Computed values

[r2SCAN+rVV10] In8As7P in F-43m: first moment of the normalized indium partial phonon density of states = 121 1/cm, first moment of the normalized arsenic partial phonon density of states = 174 1/cm, first moment of the normalized phosphorus partial phonon density of states = 278 1/cm
[r2SCAN+U] Rb3Sr2UO6 in C2/m, at 600 K: κph ∥ a = 1.9 W m⁻¹ K⁻¹, κph ∥ b = 1.7 W m⁻¹ K⁻¹, lattice thermal conductivity along the c axis = 1.4 W m⁻¹ K⁻¹